Crystal & Space group & Method & Remark & Result & observed \\
\hline
CsY$_2$F$_7$ & Cmmm, No. 65 & r2SCAN & - & V/N 17.7 Å³ per atom & - \\
Si(100)/Nb interface & - & r2SCAN with HSE06 band edges & this method failed a lab check: a barrier's change between two contacts on one III–V crystal; this method failed a lab check: a barrier's change between two nitrides or other such compounds on Si or Ge & Schottky barrier height for electrons 0.300 eV; Schottky barrier height for holes 0.819 eV & Nb on Si: Schottky barrier for electrons = 0.57 eV (5e+16 carriers per cm³, n-type, no sputter cleaning before Nb deposition), Schottky barrier for holes = 0.41 eV (p-type Si) \\
Nb$_2$AlC(0001) on top of CaNb$_2$O$_6$(010) & - & r2SCAN+rVV10 with HSE06 band edges & this method failed a lab check: a barrier's change between two metals on one substrate & Schottky barrier height for electrons 0.925 eV; Schottky barrier height for holes 4.36 eV & - \\
RbYS$_2$(10$\bar{1}$1) deposited on AgAlS$_2$(110) & - & r2SCAN+rVV10 & - & work of separation W$_{sep}$ 0.607 J m⁻²; closest atomic contact across the interface 2.24 Å; interface dipole potential step ΔV -2.24 eV & - \\
CuInSe$_2$(110) with a Ba$_2$MgWO$_6$(110) overlayer & - & r2SCAN+rVV10 with HSE06 band edges & - & band offset VBM(Ba$_2$MgWO$_6$) − VBM(CuInSe$_2$) -2.51 eV; band offset CBM(Ba$_2$MgWO$_6$) − CBM(CuInSe$_2$) 1.03 eV & - \\
Mg(0001) on top of SrN$_2$O$_6$(111) & - & r2SCAN+rVV10 with HSE06 band edges & this method failed a lab check: a barrier's change between two metals on one substrate & Schottky barrier height for electrons 1.09 eV; Schottky barrier height for holes 4.70 eV & - \\
Na$_2$PtO$_2$(001) deposited on RuTe$_2$(110) & - & r2SCAN+rVV10 & - & work of separation W$_{sep}$ 0.499 J m⁻²; closest atomic contact across the interface 3.08 Å; interface dipole potential step ΔV -1.87 eV & - \\
Cu$_2$WS$_4$(001) with a ZrSe$_3$(001) overlayer & - & r2SCAN+rVV10 with HSE06 band edges & - & band offset VBM(ZrSe$_3$) − VBM(Cu$_2$WS$_4$) 0.699 eV; band offset CBM(ZrSe$_3$) − CBM(Cu$_2$WS$_4$) -0.656 eV & - \\
Hf$_2$BN & Cmcm, No. 63 & r2SCAN & - & shear modulus 147 GPa; Young's modulus 363 GPa & - \\
Al(111) deposited on MgAl$_2$C$_2$(0001) & - & r2SCAN+rVV10 & this method failed a lab check: work of separation & work of separation W$_{sep}$ 1.16 J m⁻² & - \\
GaAs(100)/NiGe interface & - & r2SCAN & - & interface energy E$_{int}$ 1.24 J m⁻² & - \\
F-43m ScAuSn(100) on Fm-3m PbTe(100) & - & r2SCAN+rVV10 with HSE06 band edges & - & band offset VBM(ScAuSn) − VBM(PbTe) 1.12 eV; band offset CBM(ScAuSn) − CBM(PbTe) 0.891 eV & - \\